First-principles data

| Crystal | Space group | Case | Functional | Remark | Result |
|---|---|---|---|---|---|
| SrZn2Al6 | P4/mmm | neutral Zn vacancy, 36-atom cell | r²SCAN | - | average outward displacement of the defect's nearest neighbors 0.037 Å; max. displacement of host atoms 0.207 Å |
| NbRu3 | I4/mmm | - | DFT-LDA | - | DOS near E_F (about ±0.2 eV) 1.070 states/eV per atom; average Fermi velocity 4.609 10⁵ m/s |
| Hg₂Zn₂S₃Se | No. 8 | - | r²SCAN+D4 | doubtful: it includes the strain energy of another functional's geometry | ΔH_f -0.57 eV per atom |
| CaSn2Se3 | C2/m | (010) surface, 6.3 Å film | r²SCAN | - | surface energy σ 0.60 J m⁻² |
| La3Pt4 | R-3 | - | HSE | - | DOS near E_F (about ±0.4 eV) 0.420 states/eV per atom |
| Ga3AlAs3Sb | R3m | (11-20) surface, 8.2 Å film | r²SCAN | - | surface energy σ 0.64 J m⁻² |
| Hf₄CN₃ | No. 164 | - | GGA-PBEsol | - | lowest optical-branch frequency at the BZ center (negative for an imaginary mode) 84.68 cm^-1 |
| Ca-Rh-Pt compound Ca₂Rh₃Pt | No. 166 | - | OFR2 | - | DOS near E_F (about ±0.4 eV) 0.851 states/eV per atom |